Simulation summary

[rMS-RPBEl] NbW in Fd-3m: formation energy = -0.1 eV per atom
[BLYP] rhombohedral V2GaC in #160 (remark: doubtful: it includes the strain energy of another functional's geometry): formation energy = -0.5 eV per atom
[LDA] SrBaBr2 in R-3m: formation energy = -1.7 eV per atom
[BLYP] monoclinic SnPbGe7Si in #8: formation energy = 0.1 eV per atom